A surface O atom (bonded to H and 2 La, and to Al of the adsorbate; donating an H bond to O; 0.2 Å above the adsorbate-free surface's top heavy atom) beside the adsorbed product of the step O-H* + AlMe2Cl → O-AlMeCl* + CH4 on (0001) face of hexagonal-phase La2O3 after hydroxylation, with OH at an areal density of 10.0 nm⁻² (surface coverage 0.83 nm⁻²) was studied in r2SCAN on r2SCAN+rVV10 geometries (remark: one of several forms of this termination; the surface is metastable, as it has a lower form; the product may have lower forms; a little less sure, as it converged slowly), where its O Bader charge (core-hole state, incl. hole charge) equals -0.94 e.
Within r2SCAN on r2SCAN+rVV10 geometries, an O atom (in OS; bonded to S, and to Ta of the surface) of reacted SOCl2 (split into OS (on Ta) and 2 × Cl (on Ta)) on structurally distorted (100)-oriented cubic TaN with a bare surface (surface coverage 0.65 nm⁻²) (remark: the thin slab distorts; the surface is metastable, as it has a lower form; other products may be lower) is found to have a net Bader charge of the oxygen atom in the ground state of -1.09 e, an O Bader charge (core-hole state, incl. hole charge) of -0.71 e and a change in adsorbate Bader electron population from the ground state to the core-hole state (overestimates electron transfer) of 0.75.
Within r²SCAN, F on O's site next to Y on Al's site in alpha-Al2O3 (space group R-3c) (charge -1) is found to have a Bader charge on a single O atom at 3.4 Å from the defect centre of -1.64 e.
Within r2SCAN on r2SCAN+rVV10 geometries, a surface O atom (bonded to 2 Hf, and to Ta of the adsorbate; 0.6 Å below the adsorbate-free surface's top heavy atom; one of 2 alike) beside the adsorbed product of the step O-H* + Ta(NtBu)(NEt2)3 → O-Ta(NtBu)(NEt2)2* + HNEt2 on hydroxylated (001) face of monoclinic-phase HfO2 bearing 7.6 bridging OH groups per square nanometer (surface coverage 0.95 nm⁻²) (remark: the product may have lower forms) is found to have a net Bader charge of the oxygen atom in the ground state of -1.32 e, an O Bader charge (core-hole state, incl. hole charge) of -0.80 e and a highest minus lowest initial-state O 1s core-level shift (CLS) among like atoms of 0.14 eV.
Within r2SCAN on r2SCAN+rVV10 geometries, a surface O atom (bonded to Si, and to In of the adsorbate; accepting an H bond from O; 0.4 Å below the adsorbate-free surface's top heavy atom) beside the adsorbed product of the step O-InEt2* + O3 → O-InEt(OOOEt)* (earlier: InEt3 binds at O-H and loses Et as C2H6) on α-cristobalite SiO2(101) with 4.9 Q³ silanols/nm² (surface coverage 0.61 nm⁻²) (remark: the product may have lower forms) is found to have a net Bader charge of the oxygen atom in the ground state of -1.50 e and an O Bader charge (core-hole state, incl. hole charge) of -0.86 e.
Within r²SCAN, F on O's site next to La on Zr's site in ZrSiO4 (space group I41/amd) (charge 0) is found to have a Bader charge on a single O atom at 2.3 Å from the defect centre of -1.50 e, an O Bader charge (mean of 2 atoms, 2.5 Å from defect centre) of -1.50 e, an O Bader charge (mean of 2 atoms, 2.6 Å from defect centre) of -1.49 e, a Bader charge on a single Si atom at 2.8 Å from the defect centre of 3.19 e, a Bader charge on a single Zr atom at 3.0 Å from the defect centre of 2.75 e and an O Bader charge (mean of 2 atoms, 3.3 Å from defect centre) of -1.49 e.
A surface O atom (bonded to 2 Ta, and to Al of the adsorbate; 2.2 Å below the adsorbate-free surface's top heavy atom) beside the adsorbed product of the step O-H* + O-AlMeCl* → (O)2AlCl* + CH4 (earlier: AlMe2Cl monomer binds at O-H and loses Me as CH4) on amorphous Ta2O5 bearing 4.7 OH groups per square nanometer (surface coverage 0.79 nm⁻²) was studied in r2SCAN on r2SCAN+rVV10 geometries (remark: one small patch, and a learned potential made the glass; the surface is metastable, as it has a lower form; the product may have lower forms), where its net Bader charge of the oxygen atom in the ground state equals -1.41 e and its O Bader charge (core-hole state, incl. hole charge) equals -0.85 e.
Within r2SCAN on r2SCAN+rVV10 geometries, a surface O atom (bonded to H and Zn, and to C of the adsorbate; donating an H bond to O; 0.7 Å above the adsorbate-free surface's top heavy atom) beside intact adsorbed C2H4 on (0001)-oriented wurtzite-phase ZnO, surface-hydroxylated to 5.6 bridging OH groups/nm² (surface coverage 0.92 nm⁻²) (remark: the slab has an unscreened polarization field; a bond of the surface opens) is found to have a net Bader charge of the oxygen atom in the ground state of -1.24 e and an O Bader charge (core-hole state, incl. hole charge) of -0.75 e.
The Zn_In–Mo_In complex in bixbyite In2O3 (space group Ia-3) (net charge +2, at the In lattice position having 6 O atoms 2.13 to 2.23 Å away) was studied in r²SCAN, where its Bader charge on a single O atom at 3.9 Å from the defect centre equals -1.26 e, its Bader charge on a single In atom at 4.3 Å from the defect centre equals 1.94 e and its Bader charge on a single In atom at 4.9 Å from the defect centre equals 1.94 e.
The V_O–Sc_Hf complex in ZrHfO4 (space group Pc) (+1 charge state, polar o-phase, Hf and Zr ordered on alternate (001) planes, O site with O–Hf = 2.04–2.13 Å (×2) and O–Zr = 2.17 Å (×1)) was studied in r²SCAN, where its Bader charge on a single O atom at 3.5 Å from the defect centre equals -1.33 e, its Bader charge on a single O atom at 3.8 Å from the defect centre equals -1.35 e, its Bader charge on a single O atom at 4.9 Å from the defect centre equals -1.33 e, its O Bader charge (mean of 2 atoms, 5.0 Å from defect centre) equals -1.33 e and its Bader charge on a single Zr atom at 5.5 Å from the defect centre equals 2.67 e.
The Ge_Zr–Al_Zr complex in monoclinic ZrO2 (defect charge of -3) was studied in r²SCAN, where its partial charge q from Bader analysis of one O atom 3.0 Å away from the defect center, the higher in signed value of 2 types there equals -1.31 e, its Bader charge on a single O atom at 3.1 Å from the defect centre equals -1.31 e, its Bader charge on a single O atom at 3.2 Å from the defect centre equals -1.30 e, its partial charge q from Bader analysis of one O atom 3.3 Å away from the defect center, the lower in signed value of 2 types there equals -1.44 e, its partial charge q from Bader analysis of one O atom 3.3 Å away from the defect center, the higher in signed value of 2 types there equals -1.31 e and its Bader charge on a single O atom at 3.8 Å from the defect centre equals -1.42 e.
Within r2SCAN on r2SCAN+rVV10 geometries, an O atom (bonded to Mo, and to 3 Co of the surface) of intact adsorbed MoOCl4 on bare Co(0001) (coverage 1.19 per nm²) (remark: at best metastable, as a reacted form is lower) is found to have a net Bader charge of the oxygen atom in the ground state of -1.04 e, an O Bader charge (core-hole state, incl. hole charge) of -0.73 e and a change in adsorbate Bader electron population from the ground state to the core-hole state (overestimates electron transfer) of 0.79.
The H_i–K_Sn complex in α-SnO (defect charge of 0) was studied in r²SCAN, where its Bader charge on a single O atom at 0.9 Å from the defect centre equals -1.32 e, its Bader charge on a single Sn atom at 2.5 Å from the defect centre equals 1.30 e, its O Bader charge (mean of 2 atoms, 2.6 Å from defect centre) equals -1.31 e, its Sn Bader charge (mean of 2 atoms, 2.6 Å from defect centre) equals 1.31 e, its Bader charge on a single O atom at 3.0 Å from the defect centre equals -1.32 e and its Bader charge on a single O atom at 3.1 Å from the defect centre equals -1.32 e.
an extra O atom in amorphous W2N (in one cell, at the most stable site, with nearby atoms W 2.08, W 2.22, W 2.30, W 2.37, W 2.46 Å away) was studied in r²SCAN (remark: a most stable site has a host atom moved to another place, and a lower one may have been missed; a learned potential made the glass), where its O Bader charge equals -1.22 e, its approximate partial volume of O equals 1.9 Å³ and its largest displacement magnitude among host atoms (on N) equals 3.60 Å.
Si-site O at the (111) ESF in Si (space group Fd-3m) (defect charge of 0) was studied in r2SCAN (VASP), where its oxygen Bader net charge at the nearest site to the fault plane equals -1.7 e, its d_min(O–Si) at the site closest to the fault plane equals 1.690 Å, its distance of the O atom from its nominal position when occupying the site nearest the fault plane equals 1.01 Å, its Bader charge on O in the bulk-like region far from the fault equals -1.7 e, its shortest O–Si bond length far from the fault equals 1.688 Å and its off-center displacement of O far from the fault equals 1.05 Å.
An O atom (bonded to 1 Al at 1.79 Å and 1 Ta at 1.87 Å with an angle of 144°; bonded to the added Al; 2.0 Å into the amorphous Ta2O5 from the electrode's outer plane) at Al on Ti's site (0.3 Å outside the electrode's outer plane) in a stack of TiN(001)/amorphous Ta2O5/TiN(001) with an excess of 5.2 O atoms nm⁻² was studied in r²SCAN (remark: one small model of the interface), where its ground-state net Bader charge on the oxygen atom equals -1.33 e and its electron gain Δn at the core-hole site (bands within ~1 eV of E_F) equals 0.00.
one additional O atom incorporated in an amorphous Cu50Zr50 matrix (one supercell, highest-energy transition state of the easiest percolating path, with Zr atoms at 1.98, 2.03 and 2.05 Å) was studied in r²SCAN (remark: a learned potential made the glass), where its O Bader charge equals -1.35 e, its approximate partial volume of O equals 9.6 Å³, its ΔM_tot upon adding one O atom equals -2.69 Bohr magnetons and its largest displacement magnitude among host atoms (on Cu) equals 0.51 Å.
Within r2SCAN on r2SCAN+rVV10 geometries, an O atom (in C5H7CuO2; bonded to C and Cu) of the adsorbed product of the step Cu(acac)2 → Cu(acac)* + acac* on bare W(110) (coverage 0.88 per nm²) (remark: the product may have lower forms) is found to have a net Bader charge of the oxygen atom in the ground state of -1.18 e, an O Bader charge (core-hole state, incl. hole charge) of -0.76 e and a change in adsorbate Bader electron population from the ground state to the core-hole state (overestimates electron transfer) of 0.89.
Within r2SCAN on r2SCAN+rVV10 geometries, a surface O atom (bonded to Mo of the adsorbate; 0.1 Å above the adsorbate-free surface's top heavy atom) beside intact adsorbed MoF6 on adsorbate-free β-Ga2O3(010) (surface coverage 0.73 nm⁻²) (remark: the surface is metastable, as it has a lower form; partly dissociated, with a bond stretched by over 18%; at best metastable, as a reacted form is lower; a bond of the surface opens; less sure, as electrons probably drifted into a level that the hole pulls down) is found to have an O Bader charge (core-hole state, incl. hole charge) of -0.61 e.
Interstitial O in V2N (space group P-31m) (another low site, O next to 6 V and 1 N, host N displaced off the lattice sites, 1.89 Å from the nearest ideal V site) was studied in r²SCAN, where its Bader charge on O equals -1.36 e and its Bader atomic volume of oxygen equals 8.3 Å³.
Hf on Ge's site next to Si on Ge's site in alpha-quartz GeO2 (space group P3121) (charge 0) was studied in r²SCAN, where its Bader charge on a single O atom at 3.2 Å from the defect centre equals -1.26 e, its Bader charge on a single Ge atom at 3.5 Å from the defect centre equals 2.53 e, its Ge Bader charge (mean of 2 atoms, 3.8 Å from defect centre) equals 2.52 e, its Bader charge on a single Ge atom at 4.1 Å from the defect centre equals 2.51 e, its Bader charge on a single Ge atom at 4.3 Å from the defect centre equals 2.52 e and its Bader charge on a single Ge atom at 4.6 Å from the defect centre equals 2.54 e.
Within r2SCAN on r2SCAN+rVV10 geometries, a surface O atom (bonded to Ti, and to Ga of the adsorbate; accepting an H bond from O; 0.1 Å below the adsorbate-free surface's top heavy atom) beside the adsorbed product of the step O-H* + GaMe3 → O-GaMe2* + CH4 on hydroxylated anatase TiO2(001) surface (4.7 terminal OH/nm²) (surface coverage 0.78 nm⁻²) (remark: the real surface's full reconstruction is left out; the product may have lower forms) is found to have a net Bader charge of the oxygen atom in the ground state of -1.14 e and an O Bader charge (core-hole state, incl. hole charge) of -0.72 e.
A surface O atom (bonded to 2 H and 3 Mg; donating 2 H bonds to O; 0.3 Å above the adsorbate-free surface's top heavy atom) beside reacted acetylacetone (enol) (split into C5H7O2 (with no bond to the surface) and H (on O)) on hydroxylated MgO(111) (13.1 bridging OH/nm²) (surface coverage 1.09 nm⁻²) was studied in r2SCAN on r2SCAN+rVV10 geometries (remark: other products may be lower), where its net Bader charge of the oxygen atom in the ground state equals -1.46 e and its O Bader charge (core-hole state, incl. hole charge) equals -0.89 e.
An added O atom (bonded to 5 Ti at 2.09 to 2.23 Å; 2.4 Å into the electrode from the electrode's outer plane) at interstitial O (2.4 Å into the electrode from the electrode's outer plane) in a stack of monoclinic HfO2(010) between TiN(001) electrodes with 7.5 more O per nm² was studied in r²SCAN (remark: one small model of the interface; includes a wider rearrangement of the stack), where its ground-state net Bader charge on the oxygen atom equals -1.41 e.